{"formula": "Zr7Bi4", "sg": "C2/m", "xc": "DFT-r2SCAN", "atomic volume [Å³ per atom]": 24.3}